DFT results

2H-WSe$_2$ (space group P63/mmc) with Fe replacing 4.17% of the W atoms (6.7×10²⁰ cm⁻³), bulk layered crystal, periodic array of neutral dopants, at the undoped r2SCAN+rVV10 lattice, second-lowest competing form, site symmetry -6m2; r²SCAN+rVV10 (remark: not checked against measurements); energy relative to the preferred form with site symmetry -6m2 0.140 eV; average distance from Fe to its nearest neighbors 2.431 Å; off-centre displacement of iron 0.00 Å; net magnetic moment per dopant 2 Bohr magnetons